First-principles data

At the DD-r2SCAN level, a complex of an oxygen vacancy defect and an oxygen vacancy defect in monoclinic hafnia (space group P21/c) (3-fold Hf-coordinated O site (mean distance 2.08 Å) and 3-fold Hf-coordinated O site (mean distance 2.08 Å), total magnetic moment 1 μB for q = +3 and 0 μB for q = +2) (remark: the pair isn't bound at some charges; from an extrapolated curve; such barriers missed their lab check, and real ones can be far lower) shows a classical electron trapping barrier from configuration-coordinate potential energy curves, defect charge +3 before capture of 0.84 eV.
According to HSE06, a complex of an oxygen vacancy defect and a substitutional magnesium impurity at the aluminum site in alpha-aluminum oxide (space group R-3c) (M_tot = 1 μ_B at q = 0, M_tot = 0 μ_B at q = -1) (remark: such barriers missed their lab check, and real ones can be far lower) has a classical electron trapping barrier from configuration-coordinate potential energy curves, defect charge 0 before capture of 0.66 eV, an electron capture barrier from Marcus theory (initial charge state 0) of 0.53 eV, a classical thermal barrier for hole capture from the 1D configuration-coordinate model, starting charge state -1 of 1.54 eV and a Marcus-theory energy barrier to hole capture, initial charge -1 of 1.43 eV.
At the r²SCAN level, a complex of carbon at an interstitial site and a substitutional nitrogen impurity in silicon (M_tot = 0 μ_B at q = +1, M_tot = 1 μ_B at q = 0) (remark: the carrier changes its orbital on the way; such barriers missed their lab check, and real ones can be far lower) shows a classical thermal barrier for hole capture from the 1D configuration-coordinate model, starting charge state 0 of 0.00 eV and a Marcus-theory energy barrier to hole capture, initial charge 0 of 0.00 eV.